Within HSE06 at r2SCAN's lattice, a defect pair of interstitial O and interstitial C in c-elemental silicon (charge 0, Cs symmetry, local vibrational mode: the highest of 5) is found to have a harmonic wavenumber (64-site cell, one k-point) of 1152 cm-1.
The band of the Si-O stretch of OH bonded to Si (mixed with the motion of the slab's own bonds; the lower in wavenumber of 2 such; one mode per cell) at the reacting site before the step O-H* + SiMe3Cl → O-SiMe2Cl* + CH4 on amorphous SiO2 with 4.1 OH per nm² (1.5 nm² cell) was studied in rev-vdW-DF2 (remark: such values missed their lab check in r2SCAN+rVV10; one small patch, and a learned potential made the glass; less sure, as it couples to atoms that were held), where its harmonic wavenumber equals 897 cm-1.
The band of the O-H stretch of OH bonded to Hf (one mode per cell) at the reacting site before the step O-H* + SiMe2(NMe2)2 → O-SiMe2(NMe2)* + HNMe2 on hydroxylated m-HfO₂(1̄11) (2.3 terminal OH and 2.3 μ-OH per nm²) (1.3 nm² cell) was studied in rev-vdW-DF2 (remark: such values missed their lab check in r2SCAN+rVV10), where its harmonic wavenumber equals 3684 cm-1.